First-principles data

Formula, Space group, System, Functional, Remark, Work function Φ [eV]
CaZrCo4Si4, C2/m, "(010) surface, 3.8 Å film", PBEsol, -, 4.3
Mo, -, "(111) film, about 13 Å thick, with Nb for the outermost Mo", PW91, -, 3.5
Ni₂Fe₃, #12, "(1 1 0) slab, slab thickness = 7.5 Å", PBEsol, -, 4.5
W2MoSi6, C222, "(001) surface, 13.2 Å film", r²SCAN+rVV10, -, 4.3
Fe₂KAs₂, #139, "(1 0 1) slab, slab thickness = 7.1 Å", PBEsol, -, 4.0
Ge₂BiSb₃Te₈, #6, "2D slab, 2 monolayers", LDA, doubtful, 4.5
CsCl-type OsHf, -, "(1 1 0) slab, slab thickness = 9.1 Å", PBEsol, -, 4.6
Fe₃Mn, #187, "(112̄0) slab, slab thickness = 4.9 Å", PBEsol, doubtful, 4.6